vdW-DF2 predicts that Hf₃Ti₃GeSi₂ (P6̄2m) (remark: doubtful: it includes the strain energy of another functional's geometry) has an energy of formation of -0.48 eV/atom.
PBEsol+D3(BJ) gives BaSrCdAs₂(110) surface (Cmc2₁) (8.7 Å thick film) an ionization energy of 2.44 eV.